{"formula": "S3Se3TiV2", "sg": "P3m1", "xc": "r2SCAN+SOC", "DOS within ~0.2 eV of EF [states/eV per atom]": 0.399, "maximum site-projected spin moment [Bohr magnetons]": 1.273, "maximum on-site orbital magnetic moment (absolute value) [Bohr magnetons]": 0.016}
{"formula": "Hf4InRh", "sg": "P4/mmm", "xc": "r2SCAN+D3(BJ)", "DOS within ~0.2 eV of EF [states/eV per atom]": 0.597}
{"formula": "Sc3Al4Ge2", "sg": "P-62m", "xc": "LAK", "DOS within ~0.2 eV of EF [states/eV per atom]": 0.468}
{"formula": "NW2", "sg": "P63/mmc", "case": "(0001) in-plane biaxial strain of +0.8%", "xc": "GGA-PBEsol", "DOS within ~0.2 eV of EF [states/eV per atom]": 0.656, "elastic strain energy [meV/atom]": 3.545, "average in-plane stress (tensile positive) [GPa]": 5.791}
{"formula": "LiRhTe2", "sg": "P-3m1", "xc": "GGA-PBEsol", "DOS within ~0.2 eV of EF [states/eV per atom]": 0.313, "average band velocity magnitude at EF [10⁵ m/s]": 3.892, "polycrystalline shear modulus in the Voigt-Reuss-Hill approximation [GPa]": 33.46, "polycrystalline Young's modulus (Hill) [GPa]": 83.58, "elastic constant C11 [GPa]": 137.1, "elastic constant C12 [GPa]": 55.50}
{"formula": "NbNiSi", "sg": "P63mc", "xc": "GGA-PBEsol", "DOS within ~0.2 eV of EF [states/eV per atom]": 0.617, "polycrystalline shear modulus in the Voigt-Reuss-Hill approximation [GPa]": 94.84, "polycrystalline Young's modulus (Hill) [GPa]": 245.9, "elastic constant C11 [GPa]": 336.2, "elastic constant C12 [GPa]": 137.0, "elastic constant C13 [GPa]": 149.3}
{"formula": "CMgY3", "sg": "Pm-3m", "case": "same cell size and shape as MgY3O", "xc": "DFT-LDA", "DOS within ~0.2 eV of EF [states/eV per atom]": 1.242}
{"formula": "Ga2NSb", "sg": "Pmc21", "case": "at 6 GPa", "xc": "SOGGA", "DOS within ~0.2 eV of EF [states/eV per atom]": 0.233}